First-principles data

According to HSE06 on r2SCAN geometries, an O vacancy (charge +1; the missing O was bonded to 1 In, 1 Ga and 1 Zn; nearest metals Ga at 1.7 Å, Zn at 1.9 Å, In at 2.3 Å, Ga at 2.8 Å and Ga at 3.3 Å) in amorphous InGaZnO4 of low density (5.53 g/cm³) (remark: not checked against measurements; a learned potential made the glass; this form is never the stable one in HSE06) has an rms width of the whole ESR spectrum from In, Ga and H hyperfine coupling of 68.2 mT, a square root of the second central moment of the full EPR spectrum due to In, Ga and H hyperfine interactions without the nucleus contributing most of 18.5 mT and a spin PR (fraction of the ~170-atom supercell) of 0.042.
At the HSE06 on r2SCAN geometries level, an O vacancy (charge +1; the missing O was bonded to 2 In and 1 Ga; nearest metals Ga at 1.9 Å, In at 2.2 Å, In at 2.3 Å, Zn at 2.9 Å and In at 3.7 Å) in non-crystalline In–Ga–Zn oxide with [In]:[Ga]:[Zn] = 1:2:1 (remark: not checked against measurements; a learned potential made the glass; this form is never the stable one in HSE06) shows an rms width of the whole ESR spectrum from In, Ga and H hyperfine coupling of 86.0 mT, a square root of the second central moment of the full EPR spectrum due to In, Ga and H hyperfine interactions without the nucleus contributing most of 56.5 mT and a spin PR (fraction of the ~170-atom supercell) of 0.044.
At the r2SCAN level, an O vacancy holding one H (charge 0; as H on metal; the missing O was bonded to 3 Ga; nearest metals Ga at 1.8 Å, Ga at 1.8 Å, Ga at 1.9 Å, Ga at 3.1 Å and Ga at 3.7 Å) in amorphous Ga2O3 (remark: not checked against measurements; a learned potential made the glass; this form is never the stable one in HSE06) shows an rms width of the whole ESR spectrum from In, Ga and H hyperfine coupling of 99.7 mT, a square root of the second central moment of the full EPR spectrum due to In, Ga and H hyperfine interactions without the nucleus contributing most of 10.7 mT and a spin PR (fraction of the ~180-atom supercell) of 0.029.
According to HSE06 on r2SCAN geometries, an O vacancy (charge +1; the missing O was bonded to 1 In and 3 Ga; nearest metals Ga at 1.6 Å, Ga at 1.8 Å, Ga at 2.3 Å, In at 2.4 Å and Ga at 3.2 Å) in amorphous In-Ga-Zn oxide (In:Ga:Zn = 1:3:2) (remark: not checked against measurements; a learned potential made the glass; this form is never the stable one in HSE06) has an rms width of the whole ESR spectrum from In, Ga and H hyperfine coupling of 36.9 mT, a square root of the second central moment of the full EPR spectrum due to In, Ga and H hyperfine interactions without the nucleus contributing most of 24.9 mT and a spin PR (fraction of the ~170-atom supercell) of 0.050.
According to HSE06 on r2SCAN geometries, an O vacancy holding one H (charge 0; as H on metal; the missing O was bonded to 1 Ga and 3 Zn; nearest metals Ga at 1.8 Å, Zn at 1.9 Å, Zn at 2.4 Å, Zn at 2.7 Å and Ga at 2.9 Å) in non-crystalline In–Ga–Zn oxide with [In]:[Ga]:[Zn] = 1:3:6 (remark: not checked against measurements; a learned potential made the glass; it may ionize in a larger cell; this form is never the stable one in HSE06) has an rms width of the whole ESR spectrum from In, Ga and H hyperfine coupling of 70.2 mT, a square root of the second central moment of the full EPR spectrum due to In, Ga and H hyperfine interactions without the nucleus contributing most of 43.5 mT and a spin PR (fraction of the ~150-atom supercell) of 0.054.
According to r2SCAN, an O vacancy (charge +1; the missing O was bonded to 3 Ga; nearest metals Ga at 1.9 Å, Ga at 2.3 Å, Zn at 2.8 Å, Ga at 3.0 Å and Zn at 3.4 Å) in a-GaZnO (Ga:Zn = 1:1) (remark: not checked against measurements; a learned potential made the glass; this form is never the stable one in HSE06) has an rms width of the whole ESR spectrum from In, Ga and H hyperfine coupling of 112.2 mT, a square root of the second central moment of the full EPR spectrum due to In, Ga and H hyperfine interactions without the nucleus contributing most of 5.7 mT and a spin PR (fraction of the ~160-atom supercell) of 0.026.
At the r2SCAN level, an O vacancy (charge +1; the missing O was bonded to 1 Ga and 3 Zn; nearest metals Ga at 1.8 Å, Zn at 2.1 Å, Zn at 2.2 Å, Zn at 2.2 Å and In at 2.9 Å) in amorphous In-Ga-Zn oxide (In:Ga:Zn = 1:1:2) (remark: not checked against measurements; a learned potential made the glass; it may ionize in a larger cell; this form is never the stable one in HSE06) shows an rms width of the whole ESR spectrum from In, Ga and H hyperfine coupling of 41.0 mT, a square root of the second central moment of the full EPR spectrum due to In, Ga and H hyperfine interactions without the nucleus contributing most of 16.4 mT and a spin PR (fraction of the ~160-atom supercell) of 0.080.
At the HSE06 on r2SCAN geometries level, interstitial H (charge 0; as H on metal; nearest metals Zn at 1.7 Å, Zn at 1.8 Å, Zn at 2.5 Å, Zn at 3.1 Å and In at 3.3 Å) in a-InZnO (In:Zn = 1:2) (remark: not checked against measurements; a learned potential made the glass; the structure isn't a minimum in HSE06; this form is never the stable one in HSE06) shows an rms width of the whole ESR spectrum from In, Ga and H hyperfine coupling of 13.6 mT, a square root of the second central moment of the full EPR spectrum due to In, Ga and H hyperfine interactions without the nucleus contributing most of 10.5 mT and a spin PR (fraction of the ~160-atom supercell) of 0.054.
According to LAK on r2SCAN geometries, an O vacancy (charge +1; the missing O was bonded to 1 In and 2 Ga; nearest metals Ga at 1.8 Å, Ga at 2.1 Å, In at 2.6 Å, Ga at 3.3 Å and Zn at 3.6 Å) in non-crystalline In–Ga–Zn oxide with [In]:[Ga]:[Zn] = 3:2:1 (remark: not checked against measurements; a learned potential made the glass; it may ionize in a larger cell; this form is never the stable one in HSE06) has an rms width of the whole ESR spectrum from In, Ga and H hyperfine coupling of 72.0 mT, a square root of the second central moment of the full EPR spectrum due to In, Ga and H hyperfine interactions without the nucleus contributing most of 23.9 mT and a spin PR (fraction of the ~170-atom supercell) of 0.046.
According to HSE06 on r2SCAN geometries, interstitial H (charge 0; as H on metal; nearest metals Zn at 1.7 Å, Zn at 1.7 Å, Zn at 2.6 Å, Zn at 2.8 Å and Zn at 2.9 Å) in a-InZnO (In:Zn = 1:5) (remark: not checked against measurements; a learned potential made the glass; this form is never the stable one in HSE06) has an rms width of the whole ESR spectrum from In, Ga and H hyperfine coupling of 14.5 mT, a square root of the second central moment of the full EPR spectrum due to In, Ga and H hyperfine interactions without the nucleus contributing most of 3.5 mT and a spin PR (fraction of the ~150-atom supercell) of 0.052.
According to r2SCAN, interstitial H (charge 0; as H on metal; nearest metals Zn at 1.9 Å, Ga at 1.9 Å, Ga at 2.2 Å, Ga at 2.9 Å and Zn at 2.9 Å) in a-GaZnO (Ga:Zn = 5:1) (remark: not checked against measurements; a learned potential made the glass; this form is never the stable one in HSE06) has an rms width of the whole ESR spectrum from In, Ga and H hyperfine coupling of 19.6 mT, a square root of the second central moment of the full EPR spectrum due to In, Ga and H hyperfine interactions without the nucleus contributing most of 4.3 mT and a spin PR (fraction of the ~170-atom supercell) of 0.031.
According to r2SCAN, an O vacancy (charge +1; the missing O was bonded to 2 In and 2 Zn; nearest metals Zn at 1.9 Å, Zn at 2.0 Å, In at 2.4 Å, In at 2.5 Å and Ga at 3.3 Å) in amorphous In-Ga-Zn oxide (In:Ga:Zn = 2:1:1) (remark: not checked against measurements; a learned potential made the glass; it may ionize in a larger cell; this form is never the stable one in HSE06) has an rms width of the whole ESR spectrum from In, Ga and H hyperfine coupling of 62.3 mT, a square root of the second central moment of the full EPR spectrum due to In, Ga and H hyperfine interactions without the nucleus contributing most of 39.6 mT and a spin PR (fraction of the ~170-atom supercell) of 0.100.
At the r2SCAN level, an O vacancy (charge +1; the missing O was bonded to 2 Ga; nearest metals Ga at 1.7 Å, Ga at 1.9 Å, Ga at 2.6 Å, In at 3.3 Å and In at 3.6 Å) in a-InGaO (In:Ga = 1:2) (remark: not checked against measurements; a learned potential made the glass; this form is never the stable one in HSE06) shows an rms width of the whole ESR spectrum from In, Ga and H hyperfine coupling of 54.8 mT, a square root of the second central moment of the full EPR spectrum due to In, Ga and H hyperfine interactions without the nucleus contributing most of 30.1 mT and a spin PR (fraction of the ~180-atom supercell) of 0.044.